Simulation summary

formula; symmetry; functional; μp (full-matrix-element calculation) [cm² V⁻¹ s⁻¹]
trigonal Ga2 Mg2 S1 Se4; P3̄m1, trigonal; full matrix elements in PBEsol, on HSE06's bands; 23
Cd2SnSiP4; I-4; full matrix elements in PBEsol, on HSE06's bands; 130
MgGeAs2; I-42d; full matrix elements in PBEsol, on HSE06's bands; 580
2H-CuScO2; P63/mmc; full matrix elements in PBEsol, on HSE06's bands; 4
SnP2Se6; R3; full matrix elements in PBEsol, on HSE06's bands; 23
monoclinic Cd2 In1 Li1 Se4; Cm, monoclinic; full matrix elements in PBEsol, on HSE06's bands; 40
tetragonal ordered Mg₀.₅Cd₀.₅SiP₂; I4̄, tetragonal; full matrix elements in PBEsol, on HSE06's bands; 170
trigonal Li1 Mg1 Na1 S2; P3m1, trigonal; full matrix elements in PBEsol, on HSE06's bands; 4
realgar (As₄S₄); -; full matrix elements in PBEsol, on HSE06's bands; 22